{"compound": "Sn₂ZnCaP₄", "space_group": "I-4", "method": "G0W0 from r²SCAN (with r²SCAN's spin-orbit coupling added)", "calculated least direct gap by G0W0 with spin-orbit coupling [eV]": 1.51, "calculated excess of the least direct gap over the band gap by G0W0 with spin-orbit coupling [eV]": 0.00}